{"formula": "a-InGaZnO4", "case": "O atom (of a hydroxyl; neighbours Ga at 1.89 Å (which has 5 O), In at 2.09 Å (5 O); H at 1.013 Å; 1.01 Å from the defect) at an O vacancy holding two H (charge +2; as one H on metal and a hydroxyl; the missing O was bonded to 2 In and 1 Zn; nearest metals In at 2.0 Å, In at 2.3 Å, Zn at 2.7 Å, Ga at 3.4 Å and Ga at 3.6 Å)", "xc": "LAK ΔSCF on r2SCAN geometries", "remark": "a learned potential made the glass; the structure isn't a minimum in HSE06; without the cell's charged background, about 0.2 eV higher per unit of positive charge", "O 1s BE shift vs. mean O BE of the defect-free film [eV]": 1.18}